{"compound": "reaction Ru(CF3C(O)CC(CF3)O)(hfac)(CO)2* → Ru(hfac)(CO)2* + CF3C(O)CC(CF3)O* on Ru(0001)", "system": "hfac: hexafluoroacetylacetonate", "method": "rev-vdW-DF2", "remark": "this method missed its lab check; close to its periodic image, so may depend on the cell's size", "activation barrier from the adsorbed reactant [eV]": 0.89}
{"compound": "ethylcyclopentadienyl dissociation to cyclo[C(CH2CH2)CHCHCHCH] + H (all species adsorbed on Mo(110))", "method": "rev-vdW-DF2", "remark": "this method missed its lab check", "activation barrier from the adsorbed reactant [eV]": 0.66}